DFT results

| compound | case | functional | remark | result |
|---|---|---|---|---|
| W-decorated Σ27 (115)[1-10] STGB in face-centered cubic Cu | Cu-site substitution, solute areal density 3.01 nm⁻² | PBEsol + Landauer transport | the same calculation in r2SCAN missed its lab check on pure metals' clean boundaries; may depend on the cell's size; may not be converged | ΔRA relative to the clean boundary 0.413 fΩ m²; ASR (area-specific resistance) 0.534 fΩ m²; mean electron reflection probability 37.7 %; Landauer conductance per unit area 0.7056 ×10¹⁵ S/m² |
| regular Si-Si bond near the SiO2/strained-Si0.75Ge0.25(001) interface (lattice-matched in plane to Si) | 1.5 Å deep in Si0.75Ge0.25 from interface 1, site coordinated by 1 O and 3 Si | HSE06 | one site in one model | integrated spin density in charge state 0 0.00 μB; shortest distance across the site, Si-Si (charge state 0) 2.31 Å |